Calculated properties

## amorphous In-Ga oxide (In:Ga = 3:1), O atom (bonded to 3 In; 3.13 Å from the defect) at an O vacancy holding one H (charge +1; as H on metal; the missing O was bonded to 2 In and 2 Ga; nearest metals Ga at 2.0 Å, In at 2.1 Å, Ga at 2.3 Å, In at 2.7 Å and Ga at 3.3 Å)
r2SCAN results
remark: not checked against measurements; a learned potential made the glass; without the cell's charged background, about 0.2 eV higher per unit of positive charge; with the core hole its sign may differ
initial-state O 1s binding-energy shift (relative to its element's mean in the defect-free film): -0.09 eV
initial-state O 1s binding-energy shift (relative to the same atom without the defect): -0.01 eV

## an O vacancy in amorphous In-Ga-Zn oxide (In:Ga:Zn = 4:2:3), mean over samples
HSE06 + transition-state theory with r²SCAN prefactors results
remark: a learned potential made the glass; not checked against measurements
log10 of the defect's diffusivity in cm²/s (charge +2, at 100 °C): -19.9
log10 of the defect's diffusivity in cm²/s (charge +2, at 200 °C): -15.9
log10 of the defect's diffusivity in cm²/s (charge +2, at 300 °C): -13.3
log10 of the defect's diffusivity in cm²/s (charge +2, at 400 °C): -11.4

## amorphous InZnO_x (In/Zn = 1/3), Zn atom (bonded to 5 O; 3.44 Å from the defect) at interstitial H (charge +1; as a hydroxyl; nearest metals Zn at 2.5 Å, Zn at 2.5 Å, Zn at 2.6 Å, Zn at 2.6 Å and Zn at 2.6 Å)
LAK on r²SCAN geometries results
remark: such values missed their lab check; a learned potential made the glass; includes a lasting rearrangement of the glass
quadrupole coupling C_Q of ⁶⁷Zn: 19.0 MHz

## orthorhombic (Pca2_1) Hf₀.₅Zr₀.₅O₂(001) ferroelectric capacitor with Ti-terminated TiN(111) electrodes at zero bias, 8 cation planes thick, ordered alloy, rock-salt TiN strained to fit the film, abrupt single-domain model, polarization counted from cubic fluorite, with 1 O added for each outermost cation at its top interface
RPBE on r²SCAN+rVV10 geometries results
remark: not checked against measurements; a band edge is near the Fermi level in r2SCAN+rVV10, so carriers may spill into the film; such voltages were far off in lab checks, mostly with the wrong sign
built-in voltage (top electron barrier minus bottom, at zero displacement field): 0.26 V

## *SiF₃I → *SiF₂I + *F on Mo₃Si(110) (Si-terminated)
harmonic transition-state theory on optB88-vdW//rev-vdW-DF2 results
remark: the same calculation in rev-vdW-DF2 missed its lab check on barriers; DFT didn't follow the whole path
log10 of the forward rate constant in s⁻¹ (200 °C): 3.5
log10 of the forward rate constant in s⁻¹ (300 °C): 5.0
log10 of the forward rate constant in s⁻¹ (400 °C): 6.0
log10 of the backward rate constant in s⁻¹ (300 °C, per site at unit coverages): -3.3
log10 of the reaction probability per collision from the gas (300 °C): -6.7

## Al3Sc (Pm-3m), randomly placed interstitial H atoms, 2.9 per 100 lattice sites, begun on the site that a learned potential chose
LDA on PBEsol geometries results
remark: the interstitials may not be on their most stable site
density of states at the Fermi level: 0.33 states/(eV atom)

## gas-phase reaction MoF6 + C6H5OH → Mo(OC6H5)F5 + HF, second reactant: a molecular model of a phenolic hydroxyl; surface modeled: an oxidised carbon mask, or a resist
transition-state theory with Eckart tunneling on ωB97M-V//ωB97X-D3(BJ) results
remark: not checked against measurements
log10 of the reaction probability per collision (100 °C, high-pressure limit): -13.5
log10 of the reaction probability per collision (200 °C, high-pressure limit): -11.9
log10 of the reaction probability per collision (300 °C, high-pressure limit): -10.9
log10 of the reaction probability per collision (400 °C, high-pressure limit): -10.1

## Si-Si bond cleavage in SiH₂(OH)-SiH₂SiH₃ (a cluster model of silicon) by HF in aqueous solution, 1 M etchant, 3 more waters treated explicitly, associative channel
r²SCAN-D4/SMD//B3LYP-D4 results
remark: this method missed its lab check
Gibbs energy of the reactant complex relative to the separated reactants (25 °C): 18.5 kJ/mol
Gibbs energy of the first transition state relative to the separated reactants (Si-F forms and H transfer, 25 °C): 53.0 kJ/mol
Gibbs energy of the first intermediate relative to the separated reactants (adduct, 25 °C): 43.0 kJ/mol
Gibbs energy of the second transition state relative to the separated reactants (Si-Si breaks, 25 °C): 72.2 kJ/mol
Gibbs energy of the second intermediate relative to the separated reactants (with the bond broken and a new group on the center, 25 °C): 55.4 kJ/mol
Gibbs energy of the product complex relative to the separated reactants (25 °C): -88.7 kJ/mol

## amorphous indium gallium zinc oxide with an atomic ratio of In:Ga:Zn = 1:1:4, H atom (of a hydroxyl; nearest O at 0.980 and 2.08 Å; its O has Zn at 1.96 Å (which has 4 O), Zn at 2.01 Å (4 O), In at 2.36 Å (5 O)) at interstitial H (charge +1; as a hydroxyl; nearest metals Zn at 2.3 Å, Zn at 2.4 Å, Zn at 2.5 Å, Zn at 2.6 Å and In at 2.7 Å)
r2SCAN results
remark: such values missed their lab check, which had only other elements; a learned potential made the glass
quadrupole coupling C_Q of ²H: 0.251 MHz
field-gradient asymmetry η: 0.02

## (0001)-oriented β-Si₃N₄ surface exposing 6.0 Si-H sites/nm² and 6.0 NH sites/nm², reaction N-H* + RuO4 → N-RuO3(OH)*, 1.50 nm² periodic slab model
HSE06-D3(BJ)//r²SCAN+rVV10 results
remark: not checked against measurements; its electronic state is in doubt
reaction energy (from the separated reactants to the adsorbed products): 0.99 eV

## densified amorphous SiO2, reaction Si-O + H2O → Si-OH + H-O of one molecule with one Si-O bond, at one 1.61 Å bond picked as typical, with the attacked Si bonded to 4 O, and the leaving O to 2 Si at an angle of 143° to the bond, with the molecule beside it, before it reacts
r²SCAN+rVV10 results
remark: the glass is a bond-switching model; other bonds change too
distance from the attacked Si to the leaving O: 1.62 Å
distance from the attacked Si to the molecule's O: 2.90 Å
distance from the molecule's O to the transferred H: 0.98 Å
distance from the leaving O to the transferred H: 2.46 Å

## reaction Mo((CH3)3CN)2(N(CH3)2)2* → Mo((CH3)3CN)(N(CH3)2)2* + (CH3)3CN* on Mo(110)
harmonic transition-state theory on optB88-vdW//rev-vdW-DF2 results
remark: the same calculation in rev-vdW-DF2 missed its lab check on barriers
log10 of the forward rate constant in s⁻¹ (200 °C): 9.0
log10 of the forward rate constant in s⁻¹ (300 °C): 9.8
log10 of the forward rate constant in s⁻¹ (400 °C): 10.4
log10 of the backward rate constant in s⁻¹ (300 °C, per site at unit coverages): -6.4
log10 of the reaction probability per collision from the gas (300 °C): 0.0

## amorphous indium gallium zinc oxide with an atomic ratio of In:Ga:Zn = 1:3:6, O atom (bonded to 1 In, 1 Ga and 2 Zn; 2.93 Å from the defect) at an O vacancy holding one H (charge +1; as H on metal; the missing O was bonded to 1 In, 2 Ga and 1 Zn; nearest metals Ga at 1.8 Å, Zn at 1.9 Å, In at 2.6 Å, Ga at 2.9 Å and Ga at 3.3 Å)
r2SCAN results
remark: not checked against measurements; a learned potential made the glass; includes a lasting rearrangement of the glass; without the cell's charged background, about 0.2 eV higher per unit of positive charge; with the core hole its sign may differ
initial-state O 1s binding-energy shift (relative to its element's mean in the defect-free film): 0.72 eV
initial-state O 1s binding-energy shift (relative to the same atom without the defect): -0.04 eV

## zinc-blende Ge₀.₅Si₀.₅ (#216), Ru_Si
G0W0 from r²SCAN + r²SCAN relaxation energies results
remark: less sure for a partly filled d or f shell; a charge may not be stable; not converged with the cell's size; not checked against measurements
transition level above valence band (0/-1): 1.11 eV

## the reaction CH3CCHCCH2* → CH2CCHCCH2* + H* on Al-terminated RuAl(100)
harmonic transition-state theory on RPBE//rev-vdW-DF2 results
log10 of the forward rate constant in s⁻¹ (200 °C): -3.2
log10 of the forward rate constant in s⁻¹ (300 °C): -0.6
log10 of the forward rate constant in s⁻¹ (400 °C): 1.3
log10 of the backward rate constant in s⁻¹ (300 °C, per site at unit coverages): 5.2

## SiO₂/Si(001) interface (model 2), Si dangling bond (backed by three Si, a centre of the Pb family) near the interface, 1.1 Å deep in Si, measured from interface 1
HSE06 results
remark: one site in one model
net spin moment (charge state -1): 0.00 μB
length of the Si atom's shortest bond, to Si (charge state -1): 2.35 Å
intrinsic atomic orbital (IAO) charge of the Si atom (charge state -1): -0.37 e

## ZrO₂(1̄11) (monoclinic, hydroxylated, bridging OH at 4.5 nm⁻²), Si atom (bonded to 2 N and 2 C) of intact adsorbed SiMe2(NMe2)2, surface coverage 0.75 nm⁻²
HSE06 ΔSCF on r²SCAN+rVV10 geometries results
remark: not checked against measurements; a bond of the surface opens
core-level Si 2p3/2 binding-energy shift (relative to Si bonded to 2 N and 2 C in gaseous SiMe2(NMe2)2): 0.34 eV

## N on O's site in amorphous In-Ga oxide (In:Ga = 2:1), at an O site originally bonded to Ga at 1.86 Å, Ga at 1.94 Å, In at 2.26 Å
HSE06 (relaxed in HSE06) results
remark: a learned potential made the glass; not checked against measurements, and a related check on crystals missed; the RPA puts such levels lower in energy; one site in one model
transition level below conduction band (+1/-1): 0.52 eV

## the reactant complex of the gas-phase ligand exchange MoCl4 + SiH3N(CH3)2 → Mo(N(CH3)2)Cl3 + SiH3Cl, triplet
ωB97X-D3(BJ) results
Si-Cl distance (bond that the reaction forms): 3.21 Å
Si-Cl Mayer bond order (bond that the reaction forms): 0.04

## 4H-SiC (P63mc), Ge on Si's site next to a vacancy of C, 4H polytype, charge -1, spin 1/2, on the hexagonal site of C and the hexagonal site of Si, about C1 symmetry, nucleus: Si with 4 C at 1.88 to 1.90 Å, 3.09 Å from the atom with the most spin
r²SCAN on HSE06 geometries results
remark: the isotropic part lacks core polarization
isotropic ²⁹Si hyperfine coupling a: -33.9 MHz
axial ²⁹Si hyperfine coupling b (A∥ = a + 2b): -3.23 MHz

## missing oxygen atom in an amorphous InGaZnO₄ network quenched at 3 K/ps, sample #2, 168 atoms
r2SCAN results
remark: a learned potential made the glass; not checked against measurements; the RPA puts such levels lower in energy
transition level below conduction band (+2/0, between each charge's most stable site): -0.42 eV

## a free-standing (001) film of 3 cation layers cut from monoclinic (P21/c) Hf0.5Zr0.5O2, Hf and Zr in alternate planes, bare
LDA on r²SCAN+rVV10 geometries results
remark: not checked against measurements; it may have no barrier to the lower form; only metastable
surface energy (mean of both faces): 2.05 J/m²
energy relative to the bulk monoclinic (P21/c) phase: 1137.1 meV per cation
magnitude of the difference between its faces' vacuum levels: 0.30 eV

## CuAu-type In₀.₅Ga₀.₅As, Ir_Ga, μ_tot(q = +2) = 0 μB, μ_tot(q = +1) = 1 μB
DD-r²SCAN results
remark: such values missed their lab check
vertical emission energy if radiative (electron capture at charge +2): 0.43 eV
vertical photoionization energy (hole release from charge +2): 0.22 eV

## Si(100)-(2×1), with one H on each dimer atom, reaction Hf(MeCp)2Me(OMe) → Hf(MeCp)2(OMe)* + Me* (opening one of the surface's Si-Si bonds; Hf(MeCp)2Me(OMe) = methoxo(methyl)bis(methylcyclopentadienyl)hafnium), 1.18 nm² cell
HSE06-D3(BJ)//r²SCAN+rVV10 results
remark: r2SCAN+rVV10 missed its lab check on barriers; from a constrained structure, not a true saddle
activation barrier (from the adsorbed state): 1.37 eV
transition-state energy (relative to the separated reactants): 0.53 eV